{"compound": "MgZn4S4Se", "space_group": "Imm2", "system": "(100) surface, 5.8 Å film", "method": "HSE", "surface formation energy [J/m2]": 0.50}
{"compound": "TiCo5", "space_group": "Cmmm", "method": "BEEF-vdW", "remark": "doubtful", "average DOS within approximately ±0.2 eV of the Fermi level [states/eV per atom]": 0.953, "spin polarization near the Fermi level [%]": -52.05, "largest local magnetic moment (spin contribution) [Bohr magnetons]": 1.445}
{"compound": "orthorhombic PtSi", "space_group": "Pnma", "system": "Mo substituting for Pt, 1 in 16", "method": "HSE", "remark": "doubtful: it includes the strain energy of another functional's geometry", "ΔE_sub [eV]": 0.83}
{"compound": "Sr3SeTe2", "space_group": "C2/m", "system": "P substituting for Se (P(Se)), 1 out of 5", "method": "HSE", "calculated widest DOS gap near the Fermi level EF [eV]": 1.344, "calculated highest occupied to lowest unoccupied eigenvalue gap [eV]": 0.956, "total spin magnetic moment of the cell [Bohr magnetons]": 1, "largest local magnetic moment (spin contribution) [Bohr magnetons]": 0.316}
{"compound": "Mn3Ni (10-10) surface", "space_group": "P6_3/mmc", "system": "thickness t = 12.8 Å", "method": "MEAM (force field)", "surface formation energy [J/m2]": 1.51}
{"compound": "TaWMo2S8", "space_group": "Pm", "system": "neutral S vacancy (site 4 of 8), 24-atom cell", "method": "r²SCAN+D3(BJ)", "average DOS within approximately ±0.4 eV of the Fermi level [states/eV per atom]": 0.280}
{"compound": "K5AuP2", "space_group": "P63/mmc", "system": "Rb substituting for K (next to 7 K and 4 P), 1 in 30", "method": "GGA-PBEsol", "ΔE_sub [eV]": 0.06}
{"compound": "calcium hexafluorotitanate", "space_group": "R-3m", "method": "HSE", "cell parameter a [Å]": 7.004, "c-axis length [Å]": 6.950, "D_calc [g/cm3]": 3.407, "average distance from each atom to its closest neighbor [Å]": 1.947, "mean separation ⟨d⟩ between calcium and its 12 closest neighbors [Å]": 2.670}
{"compound": "ZrP2O6F2", "space_group": "P-3", "method": "HSE06+D3(BJ)", "calculated widest DOS gap near the Fermi level EF [eV]": 6.025, "calculated highest occupied to lowest unoccupied eigenvalue gap [eV]": 6.025}
{"compound": "YScIn2N4 (110) surface", "space_group": "P4mm", "system": "thickness t = 11.7 Å", "method": "HSE12s", "calculated electronic band gap [eV]": 1.74}
{"compound": "Zr7TiN8", "space_group": "P4/mmm", "system": "neutral H interstitial, 32-atom cell", "method": "HISS", "average DOS within approximately ±0.4 eV of the Fermi level [states/eV per atom]": 0.270}
{"compound": "Mg3Pd", "space_group": "P6_3cm", "system": "neutral Pd vacancy defect (Vac(Pd)), 24-atom supercell, Mg-rich conditions", "method": "MS-B86bl", "remark": "doubtful: it includes the strain energy of another functional's geometry", "defect formation energy [eV]": 0.66}
{"compound": "YScAgCu", "space_group": "F-43m", "method": "SevenNet-l3i5 (machine-learned potential)", "Voigt–Reuss–Hill shear modulus [GPa]": 21.16, "polycrystalline Young's modulus (Hill) [GPa]": 57.68, "single-crystal elastic constant C11 [GPa]": 95.65, "single-crystal elastic constant C12 [GPa]": 57.57, "single-crystal elastic constant C44 [GPa]": 22.70, "Poisson's ratio (Hill)": 0.363}
{"compound": "HfTiMoNi", "space_group": "P4mm", "system": "(110) surface, 6.7 Å film", "method": "HSE", "remark": "doubtful: it includes the strain energy of another functional's geometry", "surface formation energy [J/m2]": 2.22}
{"compound": "YRh4Ge2 (001) surface", "space_group": "P4_2/mnm", "system": "thickness t = 3.8 Å", "method": "PBEsol+DMFT", "max. long-lived d moment (PM state) [Bohr magnetons]": 0.095, "max. d-shell μ_inst [Bohr magnetons]": 1.233, "mass enhancement m*/m": 1.186}
{"compound": "AlNbO4", "space_group": "C2/c", "system": "(010) surface, 10.1 Å film", "method": "HSEsol", "E_vac − E_CBM [eV]": 3.64}
{"compound": "SnGe", "space_group": "P-4m2", "system": "Si substituting for Sn (Si(Sn)) (site 1 of 2), 1 out of 16", "method": "GGA-PBEsol", "ΔE_sub [eV]": 0.16}
{"compound": "Co2Ge3O8", "space_group": "C2/m", "method": "GGA-PBEsol", "remark": "without LO-TO splitting", "top zone-centre optical mode [1/cm]": 704}
{"compound": "cubic chromium mononitride", "system": "Pd substituting for Cr (Pd(Cr)), 1 out of 16", "method": "GGA-PBEsol", "remark": "not the ground state; doubtful", "total spin magnetic moment of the cell [Bohr magnetons]": 29.78}
{"compound": "AuNiSb (110) surface", "space_group": "F-43m", "system": "thickness t = 6.4 Å", "method": "GGA-PBEsol", "remark": "doubtful", "average DOS within approximately ±0.2 eV of the Fermi level [states/eV per atom]": 0.578}
{"compound": "ScBiSe3", "space_group": "P21/m", "method": "LDA", "effective mass of electrons [mₑ]": 0.61}
{"compound": "TaVO5 (100) surface", "space_group": "P4/n", "system": "thickness t = 13.6 Å", "method": "HSE", "calculated electronic band gap [eV]": 3.11}
{"compound": "Cs2AuCdO", "space_group": "P-1", "system": "neutral Au-on-Cd antisite defect (Au(Cd)), supercell size: 30 atoms", "method": "r²SCAN", "mean outward relaxation of the nearest neighbours around the defect [Å]": 0.519, "maximum change in position of a host atom [Å]": 1.110}
{"compound": "InBi4Te7", "space_group": "P-3m1", "method": "GFN1-xTB (tight binding)", "single-crystal elastic constant C44 [GPa]": 44.89, "Poisson's ratio (Hill)": 0.381}